Computed values

Crystal; Space group; System; Theory; Remark; Surface energy per unit area [J m-2]
Ta4Rh5In (101) surface; P4/mmm; film 8.5 angstroms in thickness; HSE; doubtful: it includes the strain energy of another functional's geometry; 2.6
NbIr8 (110) surface; I4/mmm; film 5.8 angstroms in thickness; LDA; doubtful: it includes the strain energy of another functional's geometry; 3.6
MgLaNi2Ga2; P-3m1; (11-20) surface, 8.4 Å film; HSE; doubtful: it includes the strain energy of another functional's geometry; 1.3
Sr2La4Sn3O2 (101) surface; I4/mmm; film 4.8 angstroms in thickness; MACE-MPA-0 (machine-learned potential); -; 0.7
Ba2Pt3 (110) surface; Cmce; film 7.3 angstroms in thickness; BEEF-vdW; doubtful: it includes the strain energy of another functional's geometry; 0.8
Ti2Ni2Sn; P42/mnm; (100) surface, 13.5 Å film; HSE; doubtful: it includes the strain energy of another functional's geometry; 2.1
CaLaZn; I4mm; (100) surface, 5.4 Å film; r2SCAN+SOC; doubtful: it includes the strain energy of another functional's geometry; 0.9
Sr2Au3Ga6 (10-10) surface; P-62m; film 13.6 angstroms in thickness; r²SCAN; -; 0.8
ZrRuRhGa; F-43m; (110) surface, 6.6 Å film; SCAN+rVV10; doubtful: it includes the strain energy of another functional's geometry; 2.4
Ti6ZnAs2; P-62m; (10-10) surface, 17.8 Å film; r2SCAN+D3(BJ); -; 2.5
Cu2AlTeSe2 (100) surface; Cmc2_1; film 17.7 angstroms in thickness; GGA-PBEsol; -; 0.4
NbAu4 (101) surface; I4/mmm; film 5.7 angstroms in thickness; HSE; doubtful: it includes the strain energy of another functional's geometry; 1.3
γ-CuI (110) surface; -; film 8.4 angstroms in thickness; BLYP; -; 0.1
TiSi (010) surface; Cmcm; film 18.6 angstroms in thickness; GGA-PBEsol; -; 2.2
Hf6PdGa2 (10-10) surface; P-62m; film 13.5 angstroms in thickness; HSE; doubtful: it includes the strain energy of another functional's geometry; 2.1
Ag2Cu3F8 (110) surface; C2/m; film 5.1 angstroms in thickness; r2SCAN+rVV10; doubtful: it includes the strain energy of another functional's geometry; 0.4
Ti2TaRu6Al3 (10-10) surface; P-3m1; film 3.7 angstroms in thickness; HSE; doubtful: it includes the strain energy of another functional's geometry; 3.0
imiterite (Ag2HgS2); P21/c; (010) surface, 15.7 Å film; GGA-PBEsol; -; 0.5
MoPd2; Cmcm; (100) surface, 12.3 Å film; MACE-MPA-0 (machine-learned potential); -; 1.9
RbSrCl3 (001) surface; Pnma; film 7.6 angstroms in thickness; HSE; -; 0.2
CoCu3; P-6m2; (11-20) surface, 5.0 Å film; GGA-PBEsol; -; 2.1
Rh2Ga5; C2/c; (001) surface, 7.1 Å film; PET-OMAD-S (machine-learned potential); -; 0.9
LaRu2GeN (100) surface; Cmcm; film 3.9 angstroms in thickness; rev-vdW-DF2; doubtful: it includes the strain energy of another functional's geometry; 1.7
Fe3As (10-10) surface; P6_3/mmc; film 8.7 angstroms in thickness; HSE03; doubtful: it includes the strain energy of another functional's geometry; 0.6
AuAlS2; P2/c; (010) surface, 3.5 Å film; r²SCAN; -; 0.1
SrAl2TiO6 (010) surface; C2/c; film 11.0 angstroms in thickness; TM; doubtful: it includes the strain energy of another functional's geometry; 2.1
MgSe2 (001) surface; C2/m; film 9.7 angstroms in thickness; r²SCAN; doubtful; 0.4
Ta4Al2CN (11-20) surface; P-3m1; film 4.5 angstroms in thickness; HISS; doubtful: it includes the strain energy of another functional's geometry; 2.7
Sr3Mg2Au3Sn (110) surface; Amm2; film 8.2 angstroms in thickness; HSE03; doubtful: it includes the strain energy of another functional's geometry; 0.7
Ru2CoNi; R-3m; (11-20) surface, 5.2 Å film; r²SCAN; doubtful; 2.7
RhPt2Zn (100) surface; I4/mmm; film 3.8 angstroms in thickness; WC; doubtful: it includes the strain energy of another functional's geometry; 2.3
Y2C (11-20) surface; P-3m1; film 5.3 angstroms in thickness; GGA-PBEsol; -; 1.4